Computed values

According to DFT (PBEsol), orthorhombic UCo₂Ni₂Sn (Imm2) has an a of 4.797 Å, a cell parameter along the b axis of 4.950 Å, a unit-cell edge length c of 6.898 Å, a crystal density of 12.00 g/cm3, an average nearest-neighbor distance ⟨dNN⟩ of 2.544 Å and a distance from tin to the closest atom in its first coordination shell of 2.829 Å.